DFT results

Task: estimate the r2SCAN+rVV10 result for KCa7GaSn6Te7O42 in P3.
Answer: bulk modulus 104 GPa